Computed values

B2GP-PLYP-D3(BJ)//ωB97X-D3(BJ) gives the gas-phase reaction e + MgI(OH) → Mg(OH) + I⁺ + 2e (remark: not checked against measurements) a thermodynamic threshold (T = 0 K) of 13.69 eV.
PBE0-D3(BJ)//ωB97X-D3(BJ) predicts that the gas-phase dissociative ionization e⁻ + SnEt4 → SnEt3 + C2H5⁺ + 2 e⁻ (remark: not checked against measurements) has a thermodynamic threshold (T = 0 K) of 10.81 eV.
CCSD(T)//ωB97X-D3(BJ) predicts that the gas-phase dissociative ionization e⁻ + RuMe(CO) → Ru(CO) + CH3⁺ + 2 e⁻ (remark: not checked against measurements; some of this molecule's thresholds have a large triples correction) has a thermodynamic threshold (T = 0 K) of 12.19 eV.
ωB97M-V//ωB97X-D3(BJ) gives the gas-phase dissociative ionization e⁻ + Mn(OH)(CO)3 → Mn(CO)3 + OH⁺ + 2 e⁻ (remark: not checked against measurements; the double hybrid and the other functionals disagree) a thermodynamic threshold (T = 0 K) of 17.15 eV.
PBE0-D3(BJ)//ωB97X-D3(BJ) gives the polar dissociation of an isolated SiFBr₃ molecule to SiFBr₂⁺ and Br⁻ by electron impact (remark: not checked against measurements) a thermodynamic threshold (T = 0 K) of 8.59 eV.
ωB97M-V//ωB97X-D3(BJ) gives the gas-phase reaction e + AlCl(OH)₂ → Al(OH)₂ + Cl⁺ + 2e (remark: not checked against measurements) a thermodynamic threshold (T = 0 K) of 18.16 eV.
B2GP-PLYP-D3(BJ)//ωB97X-D3(BJ) predicts that the gas-phase ion-pair formation e⁻ + GeH3Me → GeH2Me⁺ + H⁻ + e⁻ (remark: not checked against measurements) has a thermodynamic threshold (T = 0 K) of 10.27 eV.
r2SCAN-D4//ωB97X-D3(BJ) predicts that the gas-phase dissociative electron attachment e⁻ + TeH(OEt) → TeH⁻ + OEt (remark: not checked against measurements; a structure keeps a stray imaginary mode) has a thermodynamic threshold (T = 0 K) of -0.17 eV.
B2GP-PLYP-D3(BJ)//ωB97X-D3(BJ) gives the gas-phase dissociative ionization e⁻ + Si(nBu)Cl2 → SiCl2 + nBu⁺ (rearranged) + 2 e⁻ (remark: not checked against measurements) a thermodynamic threshold (T = 0 K) of 9.00 eV.
B2GP-PLYP-D3(BJ)//ωB97X-D3(BJ) predicts that the gas-phase ion-pair formation e⁻ + BMe2(NH3) → BMe(NH3)⁺ + CH3⁻ + e⁻ (remark: not checked against measurements) has a thermodynamic threshold (T = 0 K) of 9.41 eV.
B2GP-PLYP-D3(BJ)//ωB97X-D3(BJ) gives the gas-phase dissociative electron attachment e⁻ + MoCl3(OEt) → MoCl2(OEt) + Cl⁻ (remark: not checked against measurements) a thermodynamic threshold (T = 0 K) of -0.04 eV.
r2SCAN-D4//ωB97X-D3(BJ) predicts that the gas-phase dissociative ionization e⁻ + Ga(SiCl3)Cl2 → GaCl2⁺ + SiCl3 + 2 e⁻ (remark: not checked against measurements) has a thermodynamic threshold (T = 0 K) of 10.92 eV.
ωB97M-V//ωB97X-D3(BJ) predicts that the gas-phase dissociative electron attachment e⁻ + Sn(NHMe)(NEtMe) → Sn(NHMe) + NEtMe⁻ (remark: not checked against measurements) has a thermodynamic threshold (T = 0 K) of 2.03 eV.
ωB97M-V//ωB97X-D3(BJ) predicts that the reaction GaF₃(CO)(g) + e⁻ → GaF₂(CO)⁺(g) + F(g) + 2e⁻ (remark: not checked against measurements) has a thermodynamic threshold (T = 0 K) of 13.52 eV.
PBE0-D3(BJ)//ωB97X-D3(BJ) predicts that the gas-phase dissociative electron attachment e⁻ + VCl2 → VCl⁻ + Cl (remark: not checked against measurements) has a thermodynamic threshold (T = 0 K) of 3.76 eV.
B2GP-PLYP-D3(BJ)//ωB97X-D3(BJ) gives the gas-phase dissociative electron attachment e⁻ + InCl3(thf) → InCl2(thf)⁻ + Cl (thf: tetrahydrofuran) (remark: not checked against measurements) a thermodynamic threshold (T = 0 K) of 1.10 eV.
ωB97M-V//ωB97X-D3(BJ) gives dissociative electron capture by gaseous TaF₅(NH₃) to give TaF₄(NH₃) + F⁻ (remark: not checked against measurements) a thermodynamic threshold (T = 0 K) of 2.96 eV.
r2SCAN-D4//ωB97X-D3(BJ) predicts that the gas-phase dissociative electron attachment e⁻ + InH2(NMe2) → InH2⁻ + NMe2 (remark: not checked against measurements) has a thermodynamic threshold (T = 0 K) of 1.16 eV.
r2SCAN-D4//ωB97X-D3(BJ) predicts that the gas-phase dissociative electron attachment e⁻ + Mo(PF3)2 → Mo(PF3)⁻ + PF3 (remark: not checked against measurements; a ground state's spin is unsure) has a thermodynamic threshold (T = 0 K) of 0.77 eV.
B2GP-PLYP-D3(BJ)//ωB97X-D3(BJ) predicts that the gas-phase dissociative ionization e⁻ + Ru(MeCp) → Ru + MeCp⁺ + 2 e⁻ (remark: not checked against measurements; an atom's spin-orbit lowering may be too small; a ground state's spin is unsure) has a thermodynamic threshold (T = 0 K) of 11.29 eV.
ωB97M-V//ωB97X-D3(BJ) gives the electron-induced heterolytic dissociation SnCl₂(AsH₃) → SnCl₂⁻ + AsH₃⁺ in the gas phase (remark: not checked against measurements) a thermodynamic threshold (T = 0 K) of 8.43 eV.
ωB97M-V//ωB97X-D3(BJ) predicts that gas-phase H₂O⁺ formation via e⁻ + LaCl₃(OH₂) → LaCl₃ + H₂O⁺ + 2e⁻ (remark: not checked against measurements) has a thermodynamic threshold (T = 0 K) of 13.49 eV.
ωB97M-V//ωB97X-D3(BJ) gives the gas-phase dissociative ionization e⁻ + CO(OH)2 → C(OH)2⁺ + O + 2 e⁻ (parent molecule: carbonic acid) a thermodynamic threshold (T = 0 K) of 15.72 eV.
B2GP-PLYP-D3(BJ)//ωB97X-D3(BJ) predicts that Pt–Br bond cleavage on electron attachment to gas-phase PtBr giving Br⁻ and neutral Pt (remark: not checked against measurements; a ground state's spin is unsure) has a thermodynamic threshold (T = 0 K) of -0.37 eV.